Calculated properties

Task: estimate the GW (G₀W₀@r2SCAN) result for trigonal SnGeSi4 (P3m1) (at 4 GPa).
Answer: calculated min. direct gap 1.121 eV

Task: estimate the HSE06 hybrid DFT result for triclinic yttrium scandium tungsten oxide Y5ScWO12 (P1).
Answer: mean bond length at the Y site for 6-fold coordination 2.284 angstrom

Q: What does MACE-MPA-0 (machine-learned potential) give for trigonal In2Al4N3As3 (P3m1) (on the lattice of In2Al4N3P3) (remark: without LO-TO splitting)?
A: The top zone-centre optical mode is 718 cm⁻¹.

Task: estimate the DFT (PBEsol) result for hexagonal Mo2BGa (P63/mmc).
Answer: mean atomic volume 13.3 Å^3/atom

Q: What does DFT-LDA give for tetragonal rubidium potassium lithium selenide RbKLi2Se2 (P4mm) (-1.5% biaxial strain in the (110) plane)?
A: The lowest Γ-point phonon frequency excluding acoustic modes (imaginary reported as negative) is 80.41 cm⁻¹, the mean high-frequency relative permittivity is 4.284 and the long-wavelength refractive index n∞ averaged over polarisation directions is 2.070.

Q: What does r2SCAN+D3(BJ)-ATM give for trigonal In2Ga2As3Sb (P3m1) (at 0.5 GPa)?
A: The calculated bandgap energy is 0.00 eV.

Q: What does rSCAN give for tetragonal intermetallic NbRuNiAl (I-4m2) (at 4 GPa)?
A: The N(E) within ~0.2 eV of EF is 0.589 states/eV per atom and the ⟨vF⟩ is 2.454 10⁵ m/s.

Q: What does HSE06 hybrid DFT give for trigonal KLaGeF6 (P3)?
A: The compression modulus is 37 GPa.